{"compound": "LuCsP2O7", "space_group": "No. 14", "method": "r2SCAN", "Pugh ratio (K/G)": 1.50, "longitudinal elastic wave velocity (vl) [km/s]": 4.36, "vt [km/s]": 2.59, "average speed of sound [km/s]": 2.87, "θ_Debye [K]": 337, "minimum lattice contribution to the thermal conductivity [W m⁻¹ K⁻¹]": 0.83}
{"compound": "Sn2PtNi", "space_group": "No. 164", "method": "r2SCAN", "remark": "metallic, and in good metals electrons carry most of the heat", "Pugh ratio (K/G)": 2.53, "longitudinal elastic wave velocity (vl) [km/s]": 4.32, "vt [km/s]": 2.20, "average speed of sound [km/s]": 2.46, "θ_Debye [K]": 277, "minimum lattice contribution to the thermal conductivity [W m⁻¹ K⁻¹]": 0.69}
{"compound": "Sr3Ba3As2P4", "space_group": "No. 189", "method": "r²SCAN+rVV10", "Pugh ratio (K/G)": 1.81, "longitudinal elastic wave velocity (vl) [km/s]": 4.27, "vt [km/s]": 2.41, "average speed of sound [km/s]": 2.68, "θ_Debye [K]": 253, "minimum lattice contribution to the thermal conductivity [W m⁻¹ K⁻¹]": 0.51}
{"compound": "alpha-platinum dioxide", "space_group": "No. 164", "method": "r²SCAN+rVV10", "Pugh ratio (K/G)": 1.51, "longitudinal elastic wave velocity (vl) [km/s]": 4.11, "vt [km/s]": 2.44, "average speed of sound [km/s]": 2.70, "θ_Debye [K]": 358, "minimum lattice contribution to the thermal conductivity [W m⁻¹ K⁻¹]": 0.99}
{"compound": "C15H12BrN3O", "space_group": "No. 4", "method": "r²SCAN+rVV10", "Pugh ratio (K/G)": 2.40, "longitudinal elastic wave velocity (vl) [km/s]": 3.15, "vt [km/s]": 1.63, "average speed of sound [km/s]": 1.82, "θ_Debye [K]": 251, "minimum lattice contribution to the thermal conductivity [W m⁻¹ K⁻¹]": 0.76}
{"compound": "Ga2SrSb2O7", "space_group": "No. 155", "method": "r2SCAN", "Pugh ratio (K/G)": 3.43, "longitudinal elastic wave velocity (vl) [km/s]": 4.10, "vt [km/s]": 1.88, "average speed of sound [km/s]": 2.12, "θ_Debye [K]": 246, "minimum lattice contribution to the thermal conductivity [W m⁻¹ K⁻¹]": 0.66}
{"compound": "AlPt4Mn3", "space_group": "No. 139", "method": "r2SCAN", "remark": "metallic, and in good metals electrons carry most of the heat", "Pugh ratio (K/G)": 2.11, "longitudinal elastic wave velocity (vl) [km/s]": 4.69, "vt [km/s]": 2.53, "average speed of sound [km/s]": 2.82, "θ_Debye [K]": 343, "minimum lattice contribution to the thermal conductivity [W m⁻¹ K⁻¹]": 0.90}
{"compound": "InTiSc", "space_group": "No. 63", "method": "r2SCAN", "remark": "metallic, and in good metals electrons carry most of the heat", "Pugh ratio (K/G)": 1.92, "longitudinal elastic wave velocity (vl) [km/s]": 4.99, "vt [km/s]": 2.76, "average speed of sound [km/s]": 3.08, "θ_Debye [K]": 333, "minimum lattice contribution to the thermal conductivity [W m⁻¹ K⁻¹]": 0.77}
{"compound": "Ta2Tl4S11", "space_group": "No. 2", "method": "r²SCAN+rVV10", "Pugh ratio (K/G)": 3.11, "longitudinal elastic wave velocity (vl) [km/s]": 2.36, "vt [km/s]": 1.12, "average speed of sound [km/s]": 1.26, "θ_Debye [K]": 128, "minimum lattice contribution to the thermal conductivity [W m⁻¹ K⁻¹]": 0.30}
{"compound": "SnPdNi", "space_group": "No. 11", "method": "r2SCAN", "remark": "metallic, and in good metals electrons carry most of the heat", "Pugh ratio (K/G)": 3.51, "longitudinal elastic wave velocity (vl) [km/s]": 4.38, "vt [km/s]": 1.99, "average speed of sound [km/s]": 2.25, "θ_Debye [K]": 267, "minimum lattice contribution to the thermal conductivity [W m⁻¹ K⁻¹]": 0.74}
{"compound": "IrBa6O", "space_group": "No. 162", "method": "r²SCAN+rVV10", "remark": "metallic, and in good metals electrons carry most of the heat", "Pugh ratio (K/G)": 3.01, "longitudinal elastic wave velocity (vl) [km/s]": 2.00, "vt [km/s]": 0.96, "average speed of sound [km/s]": 1.08, "θ_Debye [K]": 89, "minimum lattice contribution to the thermal conductivity [W m⁻¹ K⁻¹]": 0.17}
{"compound": "Pd5SrSi2", "space_group": "No. 71", "method": "r2SCAN", "remark": "metallic, and in good metals electrons carry most of the heat", "Pugh ratio (K/G)": 2.39, "longitudinal elastic wave velocity (vl) [km/s]": 4.69, "vt [km/s]": 2.43, "average speed of sound [km/s]": 2.72, "θ_Debye [K]": 314, "minimum lattice contribution to the thermal conductivity [W m⁻¹ K⁻¹]": 0.80}
{"compound": "Zn7Cu2Hf3", "space_group": "No. 166", "method": "r2SCAN", "remark": "metallic, and in good metals electrons carry most of the heat", "Pugh ratio (K/G)": 2.08, "longitudinal elastic wave velocity (vl) [km/s]": 4.56, "vt [km/s]": 2.47, "average speed of sound [km/s]": 2.76, "θ_Debye [K]": 331, "minimum lattice contribution to the thermal conductivity [W m⁻¹ K⁻¹]": 0.86}
{"compound": "YF3", "space_group": "Cmcm", "method": "r2SCAN", "Pugh ratio (K/G)": 2.19, "longitudinal elastic wave velocity (vl) [km/s]": 6.10, "vt [km/s]": 3.25, "average speed of sound [km/s]": 3.63, "θ_Debye [K]": 473, "minimum lattice contribution to the thermal conductivity [W m⁻¹ K⁻¹]": 1.3}
{"compound": "BaFe4InO7", "space_group": "P21", "method": "r²SCAN+U", "Pugh ratio (K/G)": 3.18, "longitudinal elastic wave velocity (vl) [km/s]": 5.57, "vt [km/s]": 2.62, "average speed of sound [km/s]": 2.95, "θ_Debye [K]": 370, "minimum lattice contribution to the thermal conductivity [W m⁻¹ K⁻¹]": 1.1}
{"compound": "mullite-type Al2Ga2Bi2O9", "method": "r2SCAN", "Pugh ratio (K/G)": 1.66, "longitudinal elastic wave velocity (vl) [km/s]": 5.46, "vt [km/s]": 3.16, "average speed of sound [km/s]": 3.51, "θ_Debye [K]": 449, "minimum lattice contribution to the thermal conductivity [W m⁻¹ K⁻¹]": 1.2}
{"compound": "Ni2Zn3", "space_group": "R-3m", "method": "r2SCAN", "remark": "metallic, and in good metals electrons carry most of the heat", "Pugh ratio (K/G)": 2.80, "longitudinal elastic wave velocity (vl) [km/s]": 5.06, "vt [km/s]": 2.49, "average speed of sound [km/s]": 2.79, "θ_Debye [K]": 363, "minimum lattice contribution to the thermal conductivity [W m⁻¹ K⁻¹]": 1.1}
{"compound": "CaSr5S6", "space_group": "No. 12", "method": "r²SCAN+rVV10", "Pugh ratio (K/G)": 1.50, "longitudinal elastic wave velocity (vl) [km/s]": 5.47, "vt [km/s]": 3.25, "average speed of sound [km/s]": 3.60, "θ_Debye [K]": 359, "minimum lattice contribution to the thermal conductivity [W m⁻¹ K⁻¹]": 0.75}
{"compound": "SnZnBa2", "space_group": "No. 11", "method": "r2SCAN", "remark": "metallic, and in good metals electrons carry most of the heat", "Pugh ratio (K/G)": 1.72, "longitudinal elastic wave velocity (vl) [km/s]": 2.93, "vt [km/s]": 1.67, "average speed of sound [km/s]": 1.86, "θ_Debye [K]": 164, "minimum lattice contribution to the thermal conductivity [W m⁻¹ K⁻¹]": 0.31}
{"compound": "Ag2CdGeTe2Se2", "space_group": "C2", "method": "r²SCAN+rVV10", "Pugh ratio (K/G)": 3.26, "longitudinal elastic wave velocity (vl) [km/s]": 3.21, "vt [km/s]": 1.50, "average speed of sound [km/s]": 1.69, "θ_Debye [K]": 164, "minimum lattice contribution to the thermal conductivity [W m⁻¹ K⁻¹]": 0.37}
{"compound": "KHC4O4Cl2", "space_group": "No. 1", "method": "r2SCAN", "Pugh ratio (K/G)": 2.50, "longitudinal elastic wave velocity (vl) [km/s]": 3.85, "vt [km/s]": 1.97, "average speed of sound [km/s]": 2.20, "θ_Debye [K]": 268, "minimum lattice contribution to the thermal conductivity [W m⁻¹ K⁻¹]": 0.72}
{"compound": "Ga3ZnTi5", "space_group": "No. 193", "method": "r2SCAN", "remark": "metallic, and in good metals electrons carry most of the heat", "Pugh ratio (K/G)": 1.57, "longitudinal elastic wave velocity (vl) [km/s]": 6.17, "vt [km/s]": 3.62, "average speed of sound [km/s]": 4.01, "θ_Debye [K]": 476, "minimum lattice contribution to the thermal conductivity [W m⁻¹ K⁻¹]": 1.2}
{"compound": "Bi3In4", "space_group": "No. 148", "method": "r²SCAN+rVV10", "remark": "metallic, and in good metals electrons carry most of the heat", "Pugh ratio (K/G)": 5.15, "longitudinal elastic wave velocity (vl) [km/s]": 2.48, "vt [km/s]": 0.97, "average speed of sound [km/s]": 1.10, "θ_Debye [K]": 106, "minimum lattice contribution to the thermal conductivity [W m⁻¹ K⁻¹]": 0.26}
{"compound": "Zn6Ba4F19", "space_group": "No. 197", "method": "r2SCAN", "remark": "metallic, and in good metals electrons carry most of the heat", "Pugh ratio (K/G)": 2.26, "longitudinal elastic wave velocity (vl) [km/s]": 4.46, "vt [km/s]": 2.35, "average speed of sound [km/s]": 2.63, "θ_Debye [K]": 320, "minimum lattice contribution to the thermal conductivity [W m⁻¹ K⁻¹]": 0.85}
{"compound": "FeMn3AsP3", "space_group": "No. 6", "method": "r2SCAN", "remark": "metallic, and in good metals electrons carry most of the heat", "Pugh ratio (K/G)": 0.94, "longitudinal elastic wave velocity (vl) [km/s]": 6.00, "vt [km/s]": 3.98, "average speed of sound [km/s]": 4.36, "θ_Debye [K]": 553, "minimum lattice contribution to the thermal conductivity [W m⁻¹ K⁻¹]": 1.4}
{"compound": "C26H16CuN4O4", "space_group": "No. 2", "method": "r²SCAN+rVV10", "Pugh ratio (K/G)": 2.43, "longitudinal elastic wave velocity (vl) [km/s]": 4.29, "vt [km/s]": 2.21, "average speed of sound [km/s]": 2.47, "θ_Debye [K]": 338, "minimum lattice contribution to the thermal conductivity [W m⁻¹ K⁻¹]": 1.0}
{"compound": "AsTeS2", "space_group": "No. 1", "method": "r²SCAN+rVV10", "Pugh ratio (K/G)": 1.59, "longitudinal elastic wave velocity (vl) [km/s]": 1.99, "vt [km/s]": 1.16, "average speed of sound [km/s]": 1.29, "θ_Debye [K]": 125, "minimum lattice contribution to the thermal conductivity [W m⁻¹ K⁻¹]": 0.25}
{"compound": "Sc5Co4Rh", "space_group": "P4/mmm", "method": "r2SCAN", "remark": "metallic, and in good metals electrons carry most of the heat", "Pugh ratio (K/G)": 1.63, "longitudinal elastic wave velocity (vl) [km/s]": 5.77, "vt [km/s]": 3.35, "average speed of sound [km/s]": 3.72, "θ_Debye [K]": 442, "minimum lattice contribution to the thermal conductivity [W m⁻¹ K⁻¹]": 1.1}
{"compound": "Ca5BiP2", "space_group": "I4/mcm", "method": "r²SCAN+rVV10", "Pugh ratio (K/G)": 1.29, "longitudinal elastic wave velocity (vl) [km/s]": 4.98, "vt [km/s]": 3.07, "average speed of sound [km/s]": 3.39, "θ_Debye [K]": 336, "minimum lattice contribution to the thermal conductivity [W m⁻¹ K⁻¹]": 0.69}
{"compound": "TiCa2O4", "space_group": "No. 70", "method": "r2SCAN", "Pugh ratio (K/G)": 2.45, "longitudinal elastic wave velocity (vl) [km/s]": 6.83, "vt [km/s]": 3.51, "average speed of sound [km/s]": 3.93, "θ_Debye [K]": 482, "minimum lattice contribution to the thermal conductivity [W m⁻¹ K⁻¹]": 1.3}
{"compound": "In2ZnMg6", "space_group": "No. 189", "method": "r2SCAN", "remark": "metallic, and in good metals electrons carry most of the heat", "Pugh ratio (K/G)": 2.70, "longitudinal elastic wave velocity (vl) [km/s]": 4.32, "vt [km/s]": 2.15, "average speed of sound [km/s]": 2.41, "θ_Debye [K]": 259, "minimum lattice contribution to the thermal conductivity [W m⁻¹ K⁻¹]": 0.62}
{"compound": "AlGa2La", "space_group": "No. 38", "method": "r2SCAN", "remark": "metallic, and in good metals electrons carry most of the heat", "Pugh ratio (K/G)": 1.53, "longitudinal elastic wave velocity (vl) [km/s]": 4.69, "vt [km/s]": 2.77, "average speed of sound [km/s]": 3.07, "θ_Debye [K]": 327, "minimum lattice contribution to the thermal conductivity [W m⁻¹ K⁻¹]": 0.73}